Compound & Space group & Case & Functional & Remark & Result \\
\hline
B1 zirconium(IV) carbide & - & (110) biaxial strain, ε = -3% & PET-OMAD-S (machine-learned potential) & - & minimum optical phonon frequency ω_min at the Γ point (imaginary modes negative) 414.3 cm⁻¹ \\
MgCdSc₈Zr₂ & I4/mmm & - & PET-OMat-S (machine-learned potential) & - & minimum optical phonon frequency ω_min at the Γ point (imaginary modes negative) 66.86 cm⁻¹ \\
GaAl₂BN₄ & I4̄ & P = 8 GPa & r2SCAN & - & minimum optical phonon frequency ω_min at the Γ point (imaginary modes negative) 296.8 cm⁻¹; orientation-averaged phonon thermal conductivity at room temperature 89.24 W m⁻¹ K⁻¹; in-plane (⊥ c) lattice thermal conductivity at room temperature 93.22 W m⁻¹ K⁻¹; c-axis lattice thermal conductivity at room temperature 81.28 W m⁻¹ K⁻¹; average lattice thermal conductivity of the isotopically pure crystal at room temperature 95.85 W m⁻¹ K⁻¹ \\
alpha-carbon monoxide & - & P = 0.5 GPa & HSE06+D3 & doubtful: two programs disagree under rVV10 & minimum optical phonon frequency ω_min at the Γ point (imaginary modes negative) 33.32 cm⁻¹ \\
Hf₄CN & Cmmm & - & PET-OMAD-S (machine-learned potential) & - & minimum optical phonon frequency ω_min at the Γ point (imaginary modes negative) -62.39 cm⁻¹ \\
Ti₂NiSi₂ & P4/mbm & - & HSE06 & - & minimum optical phonon frequency ω_min at the Γ point (imaginary modes negative) 144.2 cm⁻¹ \\
hexagonal tungsten monocarbide & P6̄m2 & [0001] axis strained uniaxially by +2.4% & HSE12+SOC & - & minimum optical phonon frequency ω_min at the Γ point (imaginary modes negative) 531.5 cm⁻¹ \\
Mg₂Cd₃SSe₄ & R3m & +1.5% biaxial strain parallel to (0001), zero out-of-plane strain & r2SCAN & - & minimum optical phonon frequency ω_min at the Γ point (imaginary modes negative) 27.35 cm⁻¹; ⟨ε_∞⟩ 5.356; long-wavelength refractive index n_∞ averaged over polarisation directions 2.314 \\